First-principles data

When orthorhombic CsRbAgSb (#40) (+3% biaxial strain parallel to (001)) is calculated with DFT-r2SCAN, the distance from Ag to its farthest first-shell neighbor is 2.717 angstrom and the strain component in the direction normal to (001) is -1.229 %.
When AgAuS (P21/m) (-1% biaxial strain in the (100) plane) is calculated with r2SCAN+D3(BJ), the distance from Ag to its farthest first-shell neighbor is 2.509 angstrom and the strain component in the direction normal to (100) is 1.428 %.